Calculated properties

## gaseous InMe(dmp), name: (3-dimethylaminopropyl)(methyl)indium
ωB97M-V//ωB97X-D3(BJ) results
In 5p share of the orbital emptied by vertical ionization: 44 %
In 5s share of the orbital emptied by vertical ionization: 24 %
C 2p share of the orbital emptied by vertical ionization: 17 %
H 1s share of the orbital emptied by vertical ionization: 4 %
share of the orbital emptied by vertical ionization that lies outside the free atoms' occupied shells: 7 %
root-mean-square radius of the orbital emptied by vertical ionization: 2.0 Å